Calculated properties

r²SCAN+rVV10 gives an α-In2Se3-type monolayer of Ga2Se3 (uniform polarization reversal at fixed lattice, starting with the fourfold metal below and sixfold above, s is the path length over all atoms) (remark: not checked against measurements) a height of the middle anion above the metals' mean at s = 0.29 Å of 0.35 Å, a height of the middle anion above the metals' mean at s = 0.68 Å of 0.31 Å, a height of the middle anion above the metals' mean at s = 1.07 Å of 0.25 Å, a height of the middle anion above the metals' mean at s = 1.43 Å of 0.17 Å, a height of the middle anion above the metals' mean at s = 1.65 Å of 0.12 Å and a height of the middle anion above the metals' mean at s = 1.98 Å of 0.05 Å.